First-principles data

C$_{\mathrm{i}}$ in α-Al$_2$O$_3$ (in the q = -2 charge state) was studied in DFT (r2SCAN), where its distance from C to O (the nearest O) equals 1.52 Å, its stretching force constant between C and O (the nearest O) equals 18.9 eV/Å², its distance from C to Al (the nearest Al) equals 1.87 Å, its stretching force constant between C and Al (the nearest Al) equals 16.3 eV/Å², its distance from C to Al (the 2nd to 3rd nearest Al) equals 1.96 Å and its stretching force constant between C and Al (the 2nd to 3rd nearest Al) equals 9.5 eV/Å².